{"compound": "reaction Ru(CH3)Cp(CO)2* → Ru(cyclo[CCHCHCHCH])(CH3)(CO)2* + H* on Ru(0001) precovered with 10.1 O per nm²", "system": "supercell area of 1.59 nm²", "method": "RPBE//rev-vdW-DF2", "remark": "any barrier to entering the layer is left out", "transition-state energy relative to the gas-phase reactant [eV]": 1.74}
{"compound": "the reaction (CH3)2NNH2* → CH3N(CH2)NH2* + H* on Mo(110) precovered with 2.3 (Cp) per nm²", "system": "1.75 nm² cell", "method": "rev-vdW-DF2", "remark": "this method missed its lab check on clean surfaces' barriers; any barrier to entering the layer is left out", "transition-state energy relative to the gas-phase reactant [eV]": -0.72}
{"compound": "the reaction O2* → 2 O* on Ir(111) precovered with 1.2 (Cp) per nm²", "system": "1.61 nm² cell", "method": "rev-vdW-DF2", "remark": "this method missed its lab check on clean surfaces' barriers; any barrier to entering the layer is left out", "transition-state energy relative to the gas-phase reactant [eV]": -1.51}